First-principles data

rhombohedral Bi(0001) on monoclinic CaGa4O7(20-1) | r²SCAN+rVV10 | shortest interatomic distance across the interface 2.15 Å | interface dipole Δ -0.523 eV
hexagonal CdSe(10-10) on monoclinic BiSe2(10-1) | r²SCAN+rVV10 | shortest interatomic distance across the interface 2.65 Å
tetragonal ZnGa2Se4(100) on cubic KMgF3(100) | r²SCAN+rVV10 | work of interfacial separation 0.163 J/m^2 | shortest interatomic distance across the interface 2.92 Å | interface dipole Δ -0.323 eV
In7GaP8 [F-43m], (311) surface | r²SCAN+rVV10 | surface formation energy 1.0 J/m^2
orthorhombic PtSi(101) on tetragonal CoPt(100) | r²SCAN+rVV10 | work of interfacial separation 3.93 J/m^2 | shortest interatomic distance across the interface 2.26 Å | V_CPD 0.368 eV
orthorhombic NiSi(001) on fcc Ni(110) | r²SCAN+rVV10 | work of interfacial separation 4.20 J/m^2 | shortest interatomic distance across the interface 2.27 Å | V_CPD 0.103 eV
PtTeS/WS2 van der Waals heterostructure | r²SCAN+rVV10 with HSE06 band edges (remark: this method failed a lab check: barrier for holes) | valence band offset (WS2 relative to PtTeS) 0.600 eV
fcc Au(100) on tetragonal PdSe(001) | r²SCAN+rVV10 (remark: this method failed a lab check: work of separation) | work of interfacial separation 1.77 J/m^2
Si/Si0.75Ge0.21875Sn0.03125 on Si(001) | HSE06 + spin-orbit coupling | conduction band offset (Si0.75Ge0.21875Sn0.03125 relative to Si) 0.0587 eV | valence band offset (Si relative to Si0.75Ge0.21875Sn0.03125) -0.360 eV | calculated energy gap of Si 1.12 eV | calculated energy gap of Si0.75Ge0.21875Sn0.03125 0.821 eV
hexagonal Mg(10-11) on α-Ge3N4(10-10) | r²SCAN+rVV10 | shortest interatomic distance across the interface 1.97 Å | interface dipole Δ -0.109 eV
In0.375Al0.3125Ga0.3125P/In0.25Al0.75P heterojunction grown on AlP0.9375Sb0.0625(001) | HSE06 + spin-orbit coupling | conduction band offset (In0.25Al0.75P relative to In0.375Al0.3125Ga0.3125P) -0.205 eV | valence band offset (In0.375Al0.3125Ga0.3125P relative to In0.25Al0.75P) 0.251 eV | calculated energy gap of In0.375Al0.3125Ga0.3125P 2.09 eV | calculated energy gap of In0.25Al0.75P 2.14 eV
Pbam Ca2SnO4(010) on Fm-3m CaO(100) | r²SCAN+rVV10 with HSE06 band edges | valence band offset (Ca2SnO4 relative to CaO) -0.147 eV | conduction band offset (Ca2SnO4 relative to CaO) -0.984 eV
rhombohedral Sb2Te2Se(0001) on cubic PbSe(100), lattice match 2 | r²SCAN+rVV10 | work of interfacial separation 0.342 J/m^2 | shortest interatomic distance across the interface 3.54 Å | interface dipole Δ 0.0428 eV
Cmc21 ZrGeTe4(010) on Fm-3m SrF2(110) | r²SCAN+rVV10 | work of interfacial separation 0.220 J/m^2 | shortest interatomic distance across the interface 3.03 Å | interface dipole Δ 0.299 eV
fcc Al(110) on orthorhombic Mo2C(101) | r²SCAN+rVV10 | work of interfacial separation 4.01 J/m^2 | shortest interatomic distance across the interface 2.05 Å | V_CPD -0.0676 eV
hexagonal LaSeF(10-14) on β-YSF(10-10), lattice match 2 | r²SCAN+rVV10 | work of interfacial separation 1.04 J/m^2 | shortest interatomic distance across the interface 2.35 Å | interface dipole Δ -0.799 eV
NiCo3 [P63/mmc] | r2SCAN | highest magnetic moment on any atom 1.94 Bohr magnetons | saturation magnetization 1.67 T | absolute DOS spin polarization at EF 48 % | min(E_non-FM) − EFM 122 meV per magnetic atom
cubic RhSi(111) on zircon-type HfSiO4(100) | r²SCAN+rVV10 | shortest interatomic distance across the interface 1.69 Å | interface dipole Δ 0.00982 eV
rhombohedral NiS(02-21) contact to tetragonal ZrO2(001) | r²SCAN+rVV10 with HSE06 band edges (remark: this method failed a lab check: a barrier's change between two metals on one substrate) | barrier height ΦBn 1.74 eV | barrier height ΦBp 3.95 eV
PtTe2 on PtSTe | r²SCAN+rVV10 with HSE06 band edges (remark: this method failed a lab check: barrier for holes) | valence band offset (PtSTe relative to PtTe2) -0.507 eV
I41/amd Mo2N(001) on Pnma MoO3(100) | r²SCAN+rVV10 with HSE06 band edges (remark: this method failed a lab check: a barrier's change between two metals on one substrate) | barrier height ΦBn 0.228 eV | barrier height ΦBp 2.98 eV
hexagonal Re(10-10) on cubic SrS(100), lattice match 2 | r²SCAN+rVV10 (remark: this method failed a lab check: work of separation) | work of interfacial separation 1.88 J/m^2
bcc Ta(110) on PuBr3-type DyCl3(010) | r²SCAN+rVV10 | shortest interatomic distance across the interface 2.53 Å | interface dipole Δ 1.10 eV
orthorhombic ScSi(001) on orthorhombic IrGe(001), lattice match 4 | r²SCAN+rVV10 | work of interfacial separation 2.84 J/m^2 | shortest interatomic distance across the interface 2.27 Å | V_CPD -1.09 eV